DFT results

Formula & Symmetry & System & Method & Remark & Result \\
\hline
Ar at a Σ = 7 (321)[-111] symmetric tilt boundary in BCC Mo & - & solute coverage of one atom per 0.93 nm² & r²SCAN & not checked against measurements & free-surface segregation energy from a substitutional site in bulk Mo (negative if bound) (solute left where the cleavage finds it) -6.90 eV \\
(100) slab of the tetragonal P42/nmc polymorph of Hf0.5Zr0.5O2 between short-circuited Ir(110) capacitor plates & - & 8 cation planes thick, ordered alloy, clamped to the polar phase's lattice, pseudocubic indices, fourfold axis in the plane along the polar phase's long axis, fcc Ir strained to fit the film, abrupt single-domain model & PBEsol on r2SCAN+rVV10 geometries & not checked against measurements & out-of-plane electric field in the film (magnitude) 0.0 MV/cm \\
diffusion of the pair of substitutional B and a vacancy on Si sites along the (114)[1-10] symmetric tilt grain boundary in C11b WSi2 & - & - & RPBE & not checked against measurements & segregation energy from the same defect in bulk WSi2 (negative if bound) -2.73 eV \\
reaction Ir(C2H4)2(acac)* → Ir(C2H4)2* + acac* on Ir(111) precovered with 11.2 Al per nm² & - & 1.61 nm² cell, acac: acetylacetonate & harmonic transition-state theory on RPBE//rev-vdW-DF2 & the surface itself rearranges; an adsorbed state may be short-lived; the search may have missed a lower arrangement of the layer; DFT didn't follow the whole path; may be too fast, as any rise to the separated fragments isn't counted & log10 of the forward rate constant in s⁻¹ (200 °C) 11.0; log10 of the forward rate constant in s⁻¹ (300 °C) 11.5; log10 of the forward rate constant in s⁻¹ (400 °C) 11.8 \\
a single Mo adatom on Au(111) under 1.5% of biaxial tension & - & - & transition-state theory on RPBE with r2SCAN+rVV10's prefactor & not checked against measurements; the prefactor is assumed, and may be tenfold off & rate per path of exchange with a surface atom (25 °C) 2e+08 s⁻¹; rate per path of exchange with a surface atom (100 °C) 1.2e+09 s⁻¹; rate per path of exchange with a surface atom (250 °C) 1e+10 s⁻¹; rate per path of exchange with a surface atom (400 °C) 3.3e+10 s⁻¹ \\
interstitial O near the interface of amorphous Al2O3 on amorphous InGa3Zn2O8 & - & 2.2 Å into the amorphous InGa3Zn2O8 from interface 1, bonded to 1 Al + 1 In + 1 Zn at charge +2, bonded to 2 Al + 1 Ga + 1 Zn at charge -2 & HSE & one site in one model; one charge is only metastable; the glass itself may hold the carrier; includes a wider rearrangement of the stack; not converged with the cell's size; its depth differs with its charge; this method missed its lab check & transition level above valence band of amorphous InGa3Zn2O8 (0/-1) 3.12 eV; transition level below conduction band of amorphous InGa3Zn2O8 (0/-1) -0.26 eV; transition level above valence band of amorphous Al2O3 (0/-1) 2.87 eV; transition level below conduction band of amorphous Al2O3 (0/-1) 2.57 eV \\
ceria (CeO2) & - & Ir incorporated on the Ce sublattice (Ir(Ce)) & r²SCAN & this charge state isn't settled & Bader charge of the Ir atom (defect charge +7) 2.36 e; Bader charge of the Ir atom (defect charge +6) 2.30 e; Bader charge of the Ir atom (defect charge +4) 2.22 e; Bader charge of the Ir atom (defect charge +3) 2.42 e; Bader charge of the Ir atom (defect charge +2) 2.21 e; Bader charge of the Ir atom (defect charge +1) 1.98 e \\
Si(001)-(2×1) slab with the remaining surface sites passivated by hydrogen & - & band of the bend of SiH bonded to three Si (2 modes per cell) beside the reacting site before the step H2O(g) → OH* + H* (at the two atoms of one dimer (bare Si and bare Ge)), cell area 2.4 nm² & r2SCAN+rVV10 & - & harmonic wavenumber of the band's lowest mode 615 cm-1; harmonic wavenumber of the band's highest mode 623 cm-1 \\
elementary step CH3OH* ⟶ CH2OH* + H* on a Ru(0001) surface precovered with 1,5-cyclooctadiene at 1.3 nm⁻² & - & 1.59 nm² cell, cod: 1,5-cyclooctadiene & rev-vdW-DF2 & this method missed its lab check on clean surfaces' barriers; the clean surface's cell may differ in width & energy of the transition state less that on the clean surface, both relative to the gas 0.25 eV \\
an extra Pt atom in amorphous W2C & - & relaxed from the largest voids, mean over sites & PBEsol on r2SCAN geometries & the same calculation in r2SCAN missed its lab check; a learned potential made the glass; single hops understate the barrier to diffusion & barrier of the easiest single hop 2.46 eV \\
one magnesium atom adsorbed on a 1T-phase SnS2 monolayer & - & including reactive configurations with the surface & rev-vdW-DF2 & the same calculation in r2SCAN+rVV10 missed its lab check; it reacts with the surface, and a lower structure may well be missing & binding energy against the free atom (positive if bound) 2.22 eV \\
alpha-Al2O3 & R-3c & Mo incorporated on the Al sublattice (Mo(Al)), net magnetization 3 μB (q = 0), 2 μB (q = -1) & HSE & such values missed their lab check & emission width at 0 K (hole capture at charge -1) 0.74 eV \\
pristine Al(100) after an uptake of 12.6 F atoms nm⁻² & - & recoil ejection of AlF from the surface, kick along the outward normal to the group AlF as a whole with ligands that it shared with its neighbours, which has 5 Al-F, 2 Al-Al and 1 F-Al bonds to the surface and whose Al lies 1.16 Å below the highest atom, 1.27 nm² cell at 0 K & r2SCAN molecular dynamics & this method missed its lab check on differences between elements' cohesive energies; it probably has to squeeze past another atom; the threshold for a recoil of one of its atoms alone could be quite different & threshold recoil energy 13.1 eV; ratio of the threshold recoil energy to the frozen-atom removal energy 1.35 \\
oxygen vacancy in amorphous In–Ga–Zn–O (In:Ga:Zn = 1:1:2) & - & sample #7, 162 atoms & HSE06 + transition-state theory with r2SCAN prefactors & a learned potential made the glass; not checked against measurements; corrected for the glass's own relaxation & log10 of the diffusivity's Arrhenius prefactor in cm²/s (charge +2, 100 to 400 °C) -1.3 \\
Si–N bond cleavage in Si(OH)3-NHSiH3 (silicon nitride cluster model) via acid hydrolysis with aqueous H3O⁺ & - & 1 M etchant, 4 more waters treated explicitly, associative channel & B3LYP-D4/C-PCM & this method missed its lab check; ωB97M-V's Si-N barriers are far below those from measured etch rates & Gibbs energy rise at 25 °C (between the two points that set ωB97M-V's barrier) 41.8 kJ/mol \\
dissociation of adsorbed cyclo[C(CHCH2)CHCHCHCH] into cyclo[C(CHCH)CHCHCHCH]* and H* on Rh(100) & - & - & optB88-vdW//rev-vdW-DF2 & not checked against measurements & reaction energy (each species adsorbed separately) 0.10 eV \\
amorphous In2O3 & - & O atom (bonded to 4 In; 3.92 Å from the defect) at an O vacancy with one H 2.1 Å away (charge -1; as H on metal; the missing O was bonded to 3 In; the metals nearest to the vacant site are In at 1.6 Å, In at 1.8 Å, In at 2.1 Å, In at 3.6 Å and In at 3.8 Å) & r²SCAN & such values missed their lab check; a learned potential made the glass; it may ionize in a larger cell; metals trap two of the electrons, and in HSE06 such forms are almost never as stable as charge +1 & quadrupole coupling C_Q of ¹⁷O -2.13 MHz; field-gradient asymmetry η 0.56 \\
cubic GaP & F-43m & shear plane (111), shear direction [-1-12], remaining stresses zero & RPBE & - & true shear stress (at 1.4% shear strain) 0.59 GPa; true shear stress (at 3.5% shear strain) 1.52 GPa; true shear stress (at 7% shear strain) 3.16 GPa; true shear stress (at 10.5% shear strain) 4.87 GPa; true shear stress (at 14% shear strain) 6.60 GPa; true shear stress (at 17.5% shear strain) 8.29 GPa \\
amorphous In-Ga oxide (In:Ga = 1:1) & - & In atom (bonded to 5 O; 3.94 Å from the defect) at interstitial H (charge -1; as H on metal; nearest metals Ga at 1.6 Å, In at 2.0 Å, Ga at 2.7 Å, In at 2.7 Å and Ga at 3.3 Å) & HSE06 on r2SCAN geometries & such values missed their lab check, which had only other elements; a learned potential made the glass; usually not the lowest form at this charge & quadrupole coupling C_Q of ¹¹⁵In -255 MHz \\
regular Si-O bond near the interface of monoclinic HfO2(001) on amorphous SiO2 & - & 0.6 Å into the amorphous SiO2 from interface 1, total charge 0, reaction: Si-O + a free H atom → Si• + H-O & HISS & one path at one site in one model; the bonds that change differ from those named; the path may cross electronic states; not checked against measurements & energy of the transition state relative to the neutral site alone and a free H atom 0.65 eV \\
InGaZnO4 (amorphous, low density, 5.53 g/cm³) & - & nearest metal to an H on metal at interstitial H (charge -1) & LAK ΔSCF on r2SCAN geometries & not checked against measurements; a learned potential made the glass; without the cell's charged background, about 0.2 eV higher per unit of positive charge; most sites include a lasting rearrangement of the glass; most sites probably have a lower form & core-level Ga 2p binding-energy shift (relative to its element's mean in the defect-free film, mean over 8 sites where that is Ga) -0.13 eV; core-level Ga 2p binding-energy shift (relative to its element's mean in the defect-free film, lowest of 8 sites where that is Ga) -0.43 eV; core-level Ga 2p binding-energy shift (relative to its element's mean in the defect-free film, highest of 8 sites where that is Ga) 0.20 eV; core-level Ga 2p binding-energy shift (relative to its element's mean in the defect-free film, mean over the 4 sites where it's bonded to 3 O and 1 H) -0.06 eV \\
gas-phase dissociative electron attachment e⁻ + WHEt5 → WEt5⁻ (rearranged) + H & - & - & ωB97M-V//ωB97X-D3(BJ) & not checked against measurements & thermochemical threshold energy at 0 K 1.10 eV \\
m-HfO2 & - & F–Y complex (F(O)–Y(Hf)), S = 1/2 center of charge +1 and roughly C1 symmetry, on the O site coordinated by 3 Hf at 2.08 Å on average & PBEsol on HSE06 geometries & - & net spin on all the F atoms 0.00 electrons; net spin on all the Hf atoms -0.04 electrons; net spin on all the O atoms 1.04 electrons; net spin on all the Y atoms 0.00 electrons \\
elementary step Co(CH2CHCH2)(CO)3* → Co(CH2CHCH)(CO)3* + H* on CoSi(100) (Co/Si termination, I precoverage 5.1 nm⁻²) & - & surface cell area 1.56 nm² & RPBE//rev-vdW-DF2 & the reactant is unbound in this method, so this means little & activation barrier from the adsorbed reactant 3.90 eV \\
amorphous Ga-Zn oxide (Ga:Zn = 1:1) & - & Ga atom (bonded to 5 O; to 4 O without the defect; 3.59 Å from the defect) at an O vacancy holding one H (charge -1; as H on metal; the missing O was bonded to 1 Ga and 2 Zn; nearest metals Ga at 1.7 Å, Zn at 2.0 Å, Zn at 2.3 Å, Zn at 2.8 Å and Ga at 3.6 Å) & r²SCAN & such values missed their lab check; a learned potential made the glass; it may ionize in a larger cell; metals trap two of the electrons & quadrupole coupling C_Q of ⁷¹Ga 28.2 MHz; field-gradient asymmetry η 0.56 \\
rupture of the Zr–O linkage of Zr(OH)3-OZr(OH)3 (a molecular model of ZrO2) in water on attack by HO2⁻ (whose O–O linkage stays intact) & - & microsolvated by 3 extra waters, 1 mol/L etchant, metal binds the entering ligand first & ωB97M-V/SMD//B3LYP-D4 & this method missed its lab check; includes the metal's uptake of water; the metal may hold too few waters; forms with a further bridge, which can be much lower, were left out & electronic energy of the fourth transition state relative to the separated reactants (Zr-O breaks) -172.9 kJ/mol; electronic energy of the product complex relative to the separated reactants -184.4 kJ/mol \\
alpha-quartz GeO2 & - & Cr hopping between interstitial positions, path: the lowest for long-range travel along one line, charge +3 & r²SCAN & a rival form or path lies close; the supercell may bias an open shell's anisotropy; not checked against measurements & slope of the migration barrier with tensile biaxial strain in the (001) plane -8 meV/%; slope of the migration barrier with tensile strain under uniaxial stress along [100] (minimum over orientations) -18 meV/%; slope of the migration barrier with tensile strain under uniaxial stress along [100] (maximum over orientations) 16 meV/% \\
AsH3 adsorbed on hydroxylated bixbyite Y2O3(111), with 3.1 bridging OH per nm² & - & coverage 0.52 per nm², intact & r2SCAN+rVV10 & - & deformation energy of the surface 0.01 eV; deformation energy of the adsorbate 0.00 eV; interaction energy of the deformed adsorbate and surface -0.47 eV; nonlocal dispersion term of the adsorption energy -0.21 eV; zero-point energy change on adsorption 0.04 eV; highest harmonic wavenumber of the adsorbate 2191 cm-1 \\
SiH2I adsorbed on Si-terminated PtSi(011) (axes b < a < c) precovered with 3.8 CH3 per nm² & - & surface cell area 1.58 nm² & rev-vdW-DF2 & - & shortest bond from adsorbate Si to surface Si 2.34 Å; longest Si-H bond length within the adsorbate 1.50 Å; Si-I bond length within the adsorbate 2.50 Å \\
Pca21 HfO2 with Se replacing 1.56% of the anions & - & σ = 0, Hf32O63Se supercell & r2SCAN+rVV10 & - & density 10.537 g/cm³; effective polar phonon frequency 304 cm-1 \\
sandwich of non-crystalline SiO2 between ruthenium (0001) slabs enriched in oxygen by 1.1 atoms per nm² & - & Ru atom (bonded to 1 Si at 2.50 Å and 11 Ru at 2.61 to 2.76 Å; bonded to the added Si; 2.1 Å into the electrode from the electrode's outer plane) at Si on Ru's site (in the electrode's outer plane) in a stack & r2SCAN ΔSCF & atoms' shifts narrowly missed their lab check; one small model of the interface & core-level Ru 3d binding-energy shift (relative to the same atom without the defect) -0.22 eV \\
wurtzite AlN & P63mc & Mg on Al's site next to interstitial H, net spin 1 μB at charge +1 and 0 μB at charge 0 & HSE & - & transition level above valence band (+1/0) 0.11 eV; transition level below conduction band (+1/0) 5.48 eV \\